BCMg4 (space group No. 164), ordered P-3m1 structure with 0% unlike-atom pairs by r2SCAN+D3(BJ) => density of states within about 0.4 eV of the Fermi level 0.230 states/eV per atom
Cd7Ir3 (space group No. 229), -0.5% (111) biaxial strain by DFT-r2SCAN => density of states within about 0.4 eV of the Fermi level 0.470 states/eV per atom, energy relative to the unstrained cell 0.420 meV/atom, mean in-plane stress, positive in tension -0.434 GPa
C6Hf2Si3W (space group No. 156) by DFT-PBEsol => density of states within about 0.4 eV of the Fermi level 0.215 states/eV per atom
Ca4Ga2GeIr4Si (space group No. 107) by DFT-HSE06 => density of states within about 0.4 eV of the Fermi level 0.344 states/eV per atom
Au8TaZr3 (space group No. 71) by HISS => density of states within about 0.4 eV of the Fermi level 0.337 states/eV per atom
B4Cr3W (space group No. 7) by DFT-PBEsol => density of states within about 0.4 eV of the Fermi level 0.578 states/eV per atom
C5HfTa2TiV (space group No. 6), +0.8% (001) biaxial strain by DFT-r2SCAN => density of states within about 0.4 eV of the Fermi level 0.313 states/eV per atom, energy relative to the unstrained cell 2.572 meV/atom, mean in-plane stress, positive in tension 4.654 GPa
Mo2S5Te3Zr2 (space group No. 156) by DFT-PBEsol => density of states within about 0.4 eV of the Fermi level 0.420 states/eV per atom
AgF6Hf (space group No. 139) by r2SCAN-L => density of states within about 0.4 eV of the Fermi level 0.537 states/eV per atom
CoN2V3 (space group No. 194), lattice parameters set to V3ZnN2 values by DFT-r2SCAN (remark: doubtful) => density of states within about 0.4 eV of the Fermi level 0.770 states/eV per atom, spin polarisation near the Fermi level -5.93 %, largest spin moment on one atom 1.856 μB
Hf5TiRh8In2 (space group P2/m), -2.4% biaxial strain in the (100) plane by DFT-HSE06 => density of states within about 0.4 eV of the Fermi level 0.467 states/eV per atom
Al3AsSb2 (space group No. 63), -2.4% [001] uniaxial strain by DFT-PBEsol => density of states within about 0.4 eV of the Fermi level 0.325 states/eV per atom, energy relative to the unstrained cell 2.953 meV/atom, uniaxial stress, positive in tension -2.001 GPa
MnAu2Al (space group Pmmm) by DFT-r2SCAN => density of states within about 0.4 eV of the Fermi level 0.349 states/eV per atom, largest spin moment on one atom 4.078 μB
NiRh3Ta12 (space group No. 202) by DFT-r2SCAN => density of states within about 0.4 eV of the Fermi level 0.692 states/eV per atom
Se8Sn3Ta (space group No. 164), lattice parameters set to TaSn3S8 values by OFR2 => density of states within about 0.4 eV of the Fermi level 0.187 states/eV per atom
Bi2Ge3Te6 (space group No. 160), +1.5% [11-20] uniaxial strain by DFT-HSE06 => density of states within about 0.4 eV of the Fermi level 0.160 states/eV per atom
MnS4Y2 (space group No. 36), in the ferromagnetic phase by TM => density of states within about 0.4 eV of the Fermi level 0.156 states/eV per atom, spin polarisation near the Fermi level 85.10 %, largest spin moment on one atom 4.288 μB
FeIS2 (space group No. 12) by DFT-PBEsol => density of states within about 0.4 eV of the Fermi level 0.831 states/eV per atom, largest spin moment on one atom 0.415 μB
YZn2AlGa (space group Pma2) by r2SCAN-L => density of states within about 0.4 eV of the Fermi level 0.250 states/eV per atom
Hf4NiPd7Zn4 (space group No. 215) by DFT-r2SCAN => density of states within about 0.4 eV of the Fermi level 0.530 states/eV per atom
Ru4CuPt3Al8 (space group I4/mmm) by DFT-r2SCAN => density of states within about 0.4 eV of the Fermi level 0.249 states/eV per atom
Ti4Si5Ge3 (space group Cm), on the lattice of Zr4Si5Ge3 by optB88-vdW => density of states within about 0.4 eV of the Fermi level 0.450 states/eV per atom
Fe5GaSn2 (space group No. 123) by DFT-r2SCAN => density of states within about 0.4 eV of the Fermi level 0.639 states/eV per atom, spin polarisation near the Fermi level -53.96 %, largest spin moment on one atom 2.931 μB
Co2NiTi3 (space group No. 15), -2.25% [001] uniaxial strain by DFT-PBEsol => density of states within about 0.4 eV of the Fermi level 0.714 states/eV per atom, energy relative to the unstrained cell 4.662 meV/atom, uniaxial stress, positive in tension -4.826 GPa
Hg5SnSTeSe4 (space group Cm) by DFT-r2SCAN => density of states within about 0.4 eV of the Fermi level 0.241 states/eV per atom
Sc2IrNi2Pt (space group C2/c), +3.38% shear strain between [001] and [010] by vdW-DF-C09 => density of states within about 0.4 eV of the Fermi level 0.866 states/eV per atom
S6Si5 (space group No. 12), -0.8% [100] uniaxial strain by DFT-r2SCAN => density of states within about 0.4 eV of the Fermi level 0.277 states/eV per atom, energy relative to the unstrained cell 0.240 meV/atom, uniaxial stress, positive in tension -0.435 GPa
CoGeSi (space group No. 62), +2% [010] uniaxial strain by DFT-PBEsol => density of states within about 0.4 eV of the Fermi level 0.603 states/eV per atom, energy relative to the unstrained cell 2.885 meV/atom, uniaxial stress, positive in tension 3.356 GPa
CeFe2Ga3 (space group No. 191) by TM (remark: doubtful) => density of states within about 0.4 eV of the Fermi level 1.316 states/eV per atom, largest spin moment on one atom 2.077 μB
AgO5Te2 (space group No. 15), +0.8% (001) biaxial strain by rev-vdW-DF2 => density of states within about 0.4 eV of the Fermi level 0.253 states/eV per atom, energy relative to the unstrained cell 0.541 meV/atom, mean in-plane stress, positive in tension 0.847 GPa
CrRuIrGa (space group R3m), +2% uniaxial strain along [1-100], other dimensions held by DFT-PBEsol (remark: doubtful: the average over energy may be far from the value at the Fermi level itself, and can even change the other way) => density of states within about 0.4 eV of the Fermi level 0.533 states/eV per atom
CoIrSc2 (space group No. 123), ordered P4/mmm structure with 33% unlike-atom pairs by DFT-r2SCAN => density of states within about 0.4 eV of the Fermi level 0.278 states/eV per atom, spin polarisation near the Fermi level 26.82 %, largest spin moment on one atom 1.111 μB